r2SCAN gives ordered ScTlS₀.₅Se₁.₅ [P3m1] a directionally averaged hole effective mass (harmonic mean) of 0.291 m_0.